- gaseous SiPhCl3, name: trichloro(phenyl)silane: G0W0@ωB97X-D3(BJ)//ωB97X-D3(BJ) (remark: not checked against measurements) binding energy of occupied level 18, counted from the highest, with levels of like energy grouped 23.9 eV, binding energy of occupied level 19, counted from the highest, with levels of like energy grouped 25.3 eV, binding energy of occupied level 20, counted from the highest, with levels of like energy grouped 26.3 eV, binding energy of occupied level 21, counted from the highest, with levels of like energy grouped 26.8 eV
- gaseous AsCl2(NHtBu), name: (tert-butylamino)dichloroarsine: G0W0@ωB97X-D3(BJ)//ωB97X-D3(BJ) (remark: not checked against measurements) binding energy of occupied level 18, counted from the highest, with levels of like energy grouped 22.8 eV, binding energy of occupied level 19, counted from the highest, with levels of like energy grouped 24.5 eV, binding energy of occupied level 20, counted from the highest, with levels of like energy grouped 24.7 eV, binding energy of occupied level 21, counted from the highest, with levels of like energy grouped 25.8 eV, binding energy of occupied level 22, counted from the highest, with levels of like energy grouped 28.3 eV
- gaseous n-C3F7OCH3, name: heptafluoropropyl methyl ether: G0W0@ωB97X-D3(BJ)//ωB97X-D3(BJ) (remark: not checked against measurements) binding energy of occupied level 18, counted from the highest, with levels of like energy grouped 26.6 eV, binding energy of occupied level 19, counted from the highest, with levels of like energy grouped 34.0 eV, binding energy of occupied level 20, counted from the highest, with levels of like energy grouped 38.8 eV, binding energy of occupied level 22, counted from the highest, with levels of like energy grouped 40.3 eV